Simulation summary

Q: What does DFT (LDA) give for Zn incorporated on the Ga sublattice in CoGaSn in F$\bar{4}$3m (1 out of 8) (remark: doubtful: it includes the strain energy of another functional's geometry)?
A: The ΔE$_{sub}$ is 0.42 eV.

Task: estimate the mTASK result for AcZnAsO (100) in P4/nmm (4.1 Å slab).
Answer: calculated smallest valence-to-conduction band gap at the same k-point 2.168 eV